1. Hg5Se2Te3 (space group R3m, rhombohedral), +0.75% [1-100] uniaxial strain: SevenNet-l3i5 (machine-learned potential) average volume per atom 35 Å3/atom
2. RuRhAl2 (space group P4/mmm, tetragonal): DFT (LDA) lowest zone-center optical phonon frequency (negative if imaginary) 152.0 cm-1